DFT results

Calculations on Cd on Ga's site next to interstitial Li in wurtzite GaN [P63mc] (charge 0) with r2SCAN meta-GGA (remark: such values missed their lab check, which had only other elements) yield an initial-state Ga 2p core-level binding-energy shift relative to the perfect crystal, averaged over 4 atoms 2.7 Å from the defect center of 0.15 eV, a Ga 2p initial-state CLS (binding-energy scale, perfect-crystal reference) of one atom at a distance of 3.6 Å from the defect centre of 0.33 eV, a Ga 2p initial-state CLS (binding-energy scale, perfect-crystal reference) of one atom at a distance of 4.0 Å from the defect centre of -0.20 eV and a Ga 2p initial-state CLS (binding-energy scale, perfect-crystal reference) of one atom at a distance of 4.2 Å from the defect centre of -0.15 eV. Calculations on substitutional S on the O site in beta-gallia (defect charge +4, O site with CN = 3, host d(O–Ga) = 1.84–1.94 Å) with r2SCAN meta-GGA (remark: such values missed their lab check, which had only other elements; metastable, as the same atoms form a lower defect) yield a Ga 2p initial-state CLS (binding-energy scale, perfect-crystal reference) of one atom at a distance of 2.2 Å from the defect centre of 2.31 eV, a Ga 2p initial-state CLS (binding-energy scale, perfect-crystal reference) of one atom at a distance of 2.3 Å from the defect centre of 1.99 eV, a Ga 2p initial-state CLS (binding-energy scale, perfect-crystal reference) of one atom at a distance of 2.9 Å from the defect centre of 1.66 eV, a Ga 2p initial-state CLS (binding-energy scale, perfect-crystal reference) of one atom at a distance of 3.1 Å from the defect centre of 1.72 eV and a Ga 2p initial-state CLS (binding-energy scale, perfect-crystal reference) of one atom at a distance of 3.3 Å from the defect centre of 1.62 eV. Calculations on a H interstitial adjacent to substitutional S on the As site in zinc-blende gallium(III) arsenide [#216] (charge state 0) with r2SCAN meta-GGA (remark: such values missed their lab check, which had only other elements; one k-point can split like atoms by about 0.3 eV) yield a Ga 2p initial-state CLS (binding-energy scale, perfect-crystal reference) of one atom at a distance of 0.9 Å from the defect centre of -0.78 eV, a mean Ga 2p BE shift vs. defect-free bulk in the initial-state approximation (3 atoms 4.0 Å from the defect centre, lower-valued of 2 groups at this distance) of -0.13 eV and an initial-state Ga 2p core-level binding energy shift relative to the pristine crystal, averaged over 3 atoms at 4.0 Å from the defect center (higher value of 2 inequivalent site types at that distance) of 0.36 eV.